With r2SCAN+rVV10, we obtain for an O atom (in Cl4HMoO; bonded to H and Mo; donating an H bond to O) of the adsorbed product of the step O-H* + MoOCl4 → O-MoCl4(OH)* on α-cristobalite SiO2 (101) with silanol number α_OH = 4.9 nm⁻² (single silanols) (coverage 0.61 × 10¹⁴ cm⁻²) (remark: the product may have lower forms) a bond length O-H of 1.01 Å, a bond length O-Mo of 1.81 Å, a hydrogen-bond length from H to its acceptor (donated to O) of 1.61 Å and a height above the adsorbate-free surface's top heavy atom of 1.1 Å.

With r2SCAN+rVV10, we obtain for a surface O atom (bonded to H and Hf, and to Ru of the adsorbate; accepting an H bond from O; 0.1 Å above the adsorbate-free surface's top heavy atom) beside intact adsorbed RuO4 on hydroxylated monoclinic HfO2(-111), with 2.3 terminal OH and 2.3 bridging OH per nm² (coverage 0.76 per nm²) a bond length O-H of 0.96 Å, a bond length O-Hf of 2.08 Å, a bond length O-Ru (to the adsorbate) of 2.30 Å and a hydrogen-bond length from H to its acceptor (accepted from O) of 2.20 Å.

Calculations on a surface O atom (bonded to H and 2 Ru; 0.5 Å above the adsorbate-free surface's top heavy atom) beside the adsorbed product of the step H2S → SH* + H* (H2S dissociates at a bond to H) on 0.25 ML O(hcp)/Ru(0001)-(2×2) (coverage 0.99 × 10¹⁴ cm⁻²) with r2SCAN+rVV10 (remark: the product may have lower forms) yield a bond length O-H of 0.97 Å, a shortest bond length O-Ru of 2.13 Å and a longest bond length O-Ru of 2.15 Å.

With r2SCAN+rVV10, we obtain for a surface O atom (bonded to H and Al, and to B of the adsorbate; 0.6 Å below the adsorbate-free surface's top heavy atom) beside intact adsorbed BMe3 on amorphous Al2O3 surface with OH at an areal density of 7.2 nm⁻² (coverage 0.90 × 10¹⁴ cm⁻²) (remark: one small patch, and a learned potential made the glass; the surface is metastable, as it has a lower form) a bond length O-H of 0.96 Å, a bond length O-Al of 1.85 Å and a bond length O-B (to the adsorbate) of 1.64 Å.

With r2SCAN+rVV10, we obtain for an O atom (in HO2; bonded to H and O, and to Zr of the surface; donating an H bond to O) of reacted H2O2 (split into HO2 (on Zr) and H (on O)) on OH-terminated m-ZrO2(-111) (4.5 bridging OH nm⁻²) (coverage 0.75 × 10¹⁴ cm⁻²) (remark: other products may be lower) a bond length O-H of 0.99 Å, a bond length O-O of 1.48 Å, a bond length O-Zr (to the surface) of 2.45 Å, a hydrogen-bond length from H to its acceptor (donated to O) of 1.77 Å and a height above the adsorbate-free surface's top heavy atom of 0.7 Å.

With r2SCAN+rVV10, we obtain for a surface O atom (bonded to H and Zn, and to Si of the adsorbate; donating an H bond to Cl; 0.4 Å above the adsorbate-free surface's top heavy atom) beside reacted SiMe3Cl (split into C3H9Si (on O) and Cl (on In)) on amorphous InGaZnO4 surface with OH at an areal density of 6.9 nm⁻² (coverage 0.86 × 10¹⁴ cm⁻²) (remark: one small patch, and a learned potential made the glass; the surface is metastable, as it has a lower form; other products may be lower) a bond length O-H of 0.98 Å, a bond length O-Zn of 2.09 Å, a bond length O-Si (to the adsorbate) of 1.70 Å and a hydrogen-bond length from H to its acceptor (donated to Cl) of 2.13 Å.

With r2SCAN+rVV10, we obtain for a surface O atom (bonded to H, and to B of the adsorbate; donating an H bond to O; 0.7 Å above the adsorbate-free surface's top heavy atom) beside reacted BCl3 (split into BCl2HO (with OH from the slab, with no bond to the surface) and Cl (on Si)) on Si(100)(2×1) with 0.5 ML OH and 0.5 ML H paired on each dimer, with OH confined to one side of the row (coverage 0.85 × 10¹⁴ cm⁻²) (remark: other products may be lower) a bond length O-H of 0.99 Å, a bond length O-B (to the adsorbate) of 1.33 Å and a hydrogen-bond length from H to its acceptor (donated to O) of 1.70 Å.

With r2SCAN+rVV10, we obtain for a surface O atom (bonded to H, and to Si of the adsorbate; 2.0 Å above the adsorbate-free surface's top heavy atom) beside reacted SiH2Cl2 (split into ClHSi (on Ir and O), OH (with O from the slab, with no bond to the surface) and Cl (on Ir)) on Ir(111), with a quarter layer of O in fcc hollows (2×2) (coverage 0.98 per nm²) (remark: other products may be lower) a bond length O-H of 0.96 Å and a bond length O-Si (to the adsorbate) of 1.64 Å.